Compound & Symmetry & Case & Functional & Remark & Excess energy over the bulk crystal (0 K) [eV/atom] & Excess energy per nominal surface area (0 K) [J/m²] \\
\hline
Al3Os2 & I4/mmm, #139 & free-standing 0.22 nm thick (110) film, 1 monolayer & PBEsol on rescaled r2SCAN geometries & not checked against measurements & 1.880 & 2.42 \\